Calculated properties

compound  case  method  remark  result
gaseous Mg(OiPr)2  name: diisopropoxomagnesium  G0W0@ωB97X-D3(BJ)//ωB97X-D3(BJ)  not checked against measurements  IE of occupied level 2, numbered from the top with degenerate levels merged 12.6 eV; IE of occupied level 3, numbered from the top with degenerate levels merged 13.3 eV; IE of occupied level 4, numbered from the top with degenerate levels merged 13.6 eV; IE of occupied level 5, numbered from the top with degenerate levels merged 14.5 eV; IE of occupied level 6, numbered from the top with degenerate levels merged 15.1 eV; IE of occupied level 7, numbered from the top with degenerate levels merged 15.9 eV
gaseous SnF4(NCMe)  name: (acetonitrile)tetrafluorotin  G0W0@ωB97X-D3(BJ)//ωB97X-D3(BJ)  not checked against measurements  IE of occupied level 2, numbered from the top with degenerate levels merged 14.3 eV; IE of occupied level 3, numbered from the top with degenerate levels merged 14.6 eV; IE of occupied level 4, numbered from the top with degenerate levels merged 15.0 eV; IE of occupied level 5, numbered from the top with degenerate levels merged 15.9 eV; IE of occupied level 6, numbered from the top with degenerate levels merged 16.9 eV; IE of occupied level 7, numbered from the top with degenerate levels merged 17.7 eV
gaseous Mg(OMe)2  name: dimethoxomagnesium  G0W0@ωB97X-D3(BJ)//ωB97X-D3(BJ)  not checked against measurements  IE of occupied level 2, numbered from the top with degenerate levels merged 14.7 eV; IE of occupied level 3, numbered from the top with degenerate levels merged 14.9 eV; IE of occupied level 4, numbered from the top with degenerate levels merged 15.2 eV; IE of occupied level 5, numbered from the top with degenerate levels merged 21.5 eV; IE of occupied level 6, numbered from the top with degenerate levels merged 29.6 eV
gaseous InF2Br  name: bromodifluoroindium  G0W0@ωB97X-D3(BJ)//ωB97X-D3(BJ)  not checked against measurements  IE of occupied level 2, numbered from the top with degenerate levels merged 13.0 eV; IE of occupied level 3, numbered from the top with degenerate levels merged 14.1 eV; IE of occupied level 4, numbered from the top with degenerate levels merged 14.6 eV; IE of occupied level 5, numbered from the top with degenerate levels merged 14.6 eV; IE of occupied level 6, numbered from the top with degenerate levels merged 16.3 eV; IE of occupied level 7, numbered from the top with degenerate levels merged 24.7 eV
gaseous InHBr2  name: dibromohydridoindium  G0W0@ωB97X-D3(BJ)//ωB97X-D3(BJ)  not checked against measurements  IE of occupied level 2, numbered from the top with degenerate levels merged 11.2 eV; IE of occupied level 3, numbered from the top with degenerate levels merged 11.8 eV; IE of occupied level 4, numbered from the top with degenerate levels merged 12.2 eV; IE of occupied level 5, numbered from the top with degenerate levels merged 15.0 eV; IE of occupied level 6, numbered from the top with degenerate levels merged 23.7 eV; IE of occupied level 7, numbered from the top with degenerate levels merged 25.9 eV
gaseous TeCl(OtBu)  name: (tert-butoxo)chlorotellurium  G0W0@ωB97X-D3(BJ)//ωB97X-D3(BJ)  not checked against measurements  IE of occupied level 2, numbered from the top with degenerate levels merged 10.6 eV; IE of occupied level 3, numbered from the top with degenerate levels merged 11.0 eV; IE of occupied level 4, numbered from the top with degenerate levels merged 11.8 eV; IE of occupied level 5, numbered from the top with degenerate levels merged 12.1 eV; IE of occupied level 6, numbered from the top with degenerate levels merged 12.5 eV; IE of occupied level 7, numbered from the top with degenerate levels merged 12.9 eV
gaseous InBr3(py)  name: tribromo(pyridine)indium  G0W0@ωB97X-D3(BJ)//ωB97X-D3(BJ)  not checked against measurements  IE of occupied level 2, numbered from the top with degenerate levels merged 10.4 eV; IE of occupied level 3, numbered from the top with degenerate levels merged 11.0 eV; IE of occupied level 4, numbered from the top with degenerate levels merged 11.3 eV; IE of occupied level 5, numbered from the top with degenerate levels merged 12.0 eV; IE of occupied level 6, numbered from the top with degenerate levels merged 12.0 eV; IE of occupied level 7, numbered from the top with degenerate levels merged 14.0 eV
gaseous SnMeI3  name: triiodo(methyl)tin  G0W0@ωB97X-D3(BJ)//ωB97X-D3(BJ)  not checked against measurements  IE of occupied level 2, numbered from the top with degenerate levels merged 10.0 eV; IE of occupied level 3, numbered from the top with degenerate levels merged 10.2 eV; IE of occupied level 4, numbered from the top with degenerate levels merged 11.7 eV; IE of occupied level 5, numbered from the top with degenerate levels merged 11.9 eV; IE of occupied level 6, numbered from the top with degenerate levels merged 15.0 eV; IE of occupied level 7, numbered from the top with degenerate levels merged 15.8 eV
gaseous Te(tBu)F  name: (tert-butyl)fluorotellurium  G0W0@ωB97X-D3(BJ)//ωB97X-D3(BJ)  not checked against measurements  IE of occupied level 2, numbered from the top with degenerate levels merged 10.2 eV; IE of occupied level 3, numbered from the top with degenerate levels merged 12.4 eV; IE of occupied level 4, numbered from the top with degenerate levels merged 13.5 eV; IE of occupied level 5, numbered from the top with degenerate levels merged 13.9 eV; IE of occupied level 6, numbered from the top with degenerate levels merged 13.9 eV; IE of occupied level 7, numbered from the top with degenerate levels merged 14.1 eV
gaseous InH3(NMe3)  name: trihydrido(trimethylamine)indium  G0W0@ωB97X-D3(BJ)//ωB97X-D3(BJ)  not checked against measurements  IE of occupied level 2, numbered from the top with degenerate levels merged 10.3 eV; IE of occupied level 3, numbered from the top with degenerate levels merged 13.5 eV; IE of occupied level 4, numbered from the top with degenerate levels merged 13.8 eV; IE of occupied level 5, numbered from the top with degenerate levels merged 14.1 eV; IE of occupied level 6, numbered from the top with degenerate levels merged 15.0 eV; IE of occupied level 7, numbered from the top with degenerate levels merged 16.9 eV